DFT results

P42/nmc HfO2(100), distorted by relaxation, on P4/mmm TiAl(101) | r2SCAN+rVV10 (remark: this method missed its lab check) | out-of-plane static permittivity of the film's bulk crystal 89.9 | bulk electronic dielectric constant of the film material normal to the interface 4.92